Simulation summary

## gas-phase reaction Al(NiPr2)3 → Al(NiPr2)2 + NiPr2
PBE0-D3(BJ) results
length of the Al-N bond to the dissociating ligand before dissociation: 1.805 Å
cumulative Wiberg-Mayer bond order of the leaving ligand to the remaining fragment: 0.80
k_rel (relaxed force constant) of the bond undergoing dissociation: 327 N/m
net Bader charge on the leaving group in the reactant: -0.82 e
unrelaxed electronic dissociation energy: 379 kJ mol⁻¹

## SiHN(CH3)2* on mixed Ru/Si-terminated RuSi(110) (CsCl structure)
rev-vdW-DF2 results
net charge of the adsorbed species by Bader analysis: 0.07 e
adsorption-induced work function change at a coverage of one adsorbate per 0.97 nm²: -0.96 eV
highest-frequency harmonic mode of the adsorbate: 3024 cm-1

## gaseous titanium tetraiodide (TiI4), Ti atom (bonded to 4 I), isolated, in vacuum
HSE06 ΔSCF on r2SCAN+rVV10 geometries results
remark: its calibration, in a metal, may not carry over; less sure for a transition metal in a compound
Ti 2p3/2 binding energy (referenced to the vacuum level, calibrated to one measured line): 463.08 eV

## Ru(CO)5 adsorbed on Ru(0001) precovered with 10.1 H per nm², 1.59 nm² cell
rev-vdW-DF2 results
remark: this method missed its lab check on clean surfaces; a ligand is bound by another atom than usual; an adsorbed state may be short-lived; it may split as it lands; the search may have missed a lower arrangement of the layer
E_ads (negative if bound): -3.80 eV

## aqueous cleavage of the B-N bond of B(NH2)(OH)-NHB(NH2)2 (a cluster model of boron nitride) by OH⁻, 3 additional explicit water molecules, 1 M etchant, associative mechanism
r2SCAN-D4/SMD//B3LYP-D4 results
remark: this method missed its lab check
ΔG_PC relative to isolated reactants (T = 25 °C): -17.4 kJ mol⁻¹

## reaction MoCp2* + H* → Mo(Cp)* + CpH* on Mo(321)
harmonic transition-state theory on RPBE//rev-vdW-DF2 results
remark: the saddle is only one stage's, and another may be higher; the barrier may be far too high, as the path may not begin at the reactant's lowest pose; DFT didn't follow the whole path; the saddle is mainly another motion than the bond's breaking
log10 k_fwd (s⁻¹ per site, unit coverages) at 200 °C: -2.7
log10 k_fwd (s⁻¹ per site, unit coverages) at 300 °C: 0.0
log10 k_fwd (s⁻¹ per site, unit coverages) at 400 °C: 2.0
lg(k_rev/s⁻¹) at 300 °C, site-normalised, unit coverages: 4.7

## an O vacancy near the interface of Al2O3 on Ge(001), 1.4 Å into the amorphous Al2O3 from interface 1, the upper (001) face of Ge against Al2O3, at a site bonded to 1 Al + 1 Ge
HISS results
remark: one site in one model; includes a wider rearrangement of the stack; not converged with the cell's size; a lower structure may be missing; the same calculation in HSE06 missed its lab check
(+2/0) charge transition level above the Ge VBM: 0.19 eV

## gas-phase fragmentation of the MoFCl2⁻ anion to Cl⁻ and neutral MoFCl
ωB97M-V//ωB97X-D3(BJ) results
remark: not checked against measurements
dissociation energy at 0 K: 2.61 eV

## amorphous SiO2 (4.1 OH/nm²) after the reaction Mo(CO)6 → Mo(CO)5* + CO, reaction Mo(CO)5* + H2 → Mo(CO)5(H2) (which leaves the surface), in-plane cell area 1.45 nm², pressure of the gas 10 Pa
transition-state theory on rev-vdW-DF2//r2SCAN+rVV10 results
remark: not checked against measurements; one patch of a glass that a learned potential made; the slab has a lower form
log10 of the net rate per site in s⁻¹ at 150 °C, ignoring competing reactions: -0.3
log10 of the net rate per site in s⁻¹ at 250 °C, ignoring competing reactions: 0.6
log10 of the net rate per site in s⁻¹ at 350 °C, ignoring competing reactions: 1.2
log10 of the net rate per site in s⁻¹ at 450 °C, ignoring competing reactions: 1.7

## interstitially incorporated Pd in amorphous Ti42C17N41, seeded in the largest open-volume sites and relaxed, site-averaged
PBEsol on r2SCAN geometries results
remark: the same calculation in r2SCAN missed its lab check; a learned potential made the glass; other atoms move most in some hops; some hops end in hardly any well; single hops understate the barrier to diffusion
lowest barrier for a single hop: 0.99 eV
solution energy at the easiest hop's saddle against bulk Pd: 1.12 eV

## Si0.5Ge0.5(100)-(2×1) with one H per dimer atom, etch step (*Ge)(*GeH)(*Si)SiH + HF(g) → (*Ge)(*Si)SiHF + *GeH2 (HF breaking the Si-Ge dimer bond), reactant-state bonds at one Si centre: r(Si–H) = 1.49 Å, r(Si–Si) = 2.36 Å, r(Si–Ge) = 2.40/2.45 Å, cell area = 1.22 nm²
transition-state theory on HSE06-D3(BJ)//r2SCAN+rVV10 results
remark: r2SCAN+rVV10 missed its lab check on barriers; one random arrangement of the alloy
log10 of the pseudo-first-order rate constant in s⁻¹ per free site, from the gas at 1 Torr and 25 °C: -19.1
log10 of the pseudo-first-order rate constant in s⁻¹ per free site, from the gas at 1 Torr and 250 °C: -9.4
log10 of the pseudo-first-order rate constant in s⁻¹ per free site, from the gas at 1 Torr and 600 °C: -4.2
log10 k_ads→TS (s⁻¹) at 25 °C, adsorbed state as reactant: -12.8
log10 k_ads→TS (s⁻¹) at 250 °C, adsorbed state as reactant: -2.1

## single zirconium adatom on a suspended hexagonal SiO2 bilayer without defects
RPBE on r2SCAN+rVV10 geometries results
remark: not checked against measurements; a trap on the path costs more to leave; assumes that the spin changes freely
energy barrier for passing through the monolayer from the landing site: 0.89 eV